Calculated properties

Nb24O25 (niobium oxide) (P4/mmm) / r²SCAN / bulk modulus 256 GPa
MgZnBeTe3 (magnesium zinc beryllium telluride) (P31) / r²SCAN+rVV10 / magnetic moment 0.0 μB/atom
Cu2HgSnTe2Se2 (C2) / r²SCAN+rVV10 (remark: 29% if the elements aren't told apart) / share of the equilibrium shape on its main form of face 18 %
intermetallic IrCu3 (Pmmn) / r²SCAN / bulk modulus 196 GPa
MgB4 (Pnma), (210) surface / r²SCAN+rVV10 (remark: about 1.6 eV less on a face of like energy) / semilocal ionisation energy 3.82 eV / semilocal electron affinity 3.39 eV
YCu3Al2O6 (C2/m) / r²SCAN / volume 11 Å³/atom
intermetallic Ti2MnCu2Cd2(001) surface (I4/mmm) / r²SCAN / work function 4.1 eV
Sm2MgSiO6 (P21/c) / a fit to the RPA's screening (on r²SCAN's bands) / inverse range of the screening 1.47 Å⁻¹
MnSiAs2O6 (P-1), compare: mixture / PBEsol / band gap in PBEsol 2.22 eV
Pd2GaAlOs4As4Te6(100) surface (P-1), slab: large / the study of adsorption in HSE06 (starting from r²SCAN+rVV10's structures) / adsorption energy of CO by HSE06 -0.38 eV
Bi4FeAl3O12 (bismuth iron aluminum oxide) (R3c) / r²SCAN+U (remark: the magnetic order is undecided) / magnetic moment 0.2 μB/atom
LiFeO2 (lithium iron oxide) (Cmc21) / HSE06 / volume 9 Å³/atom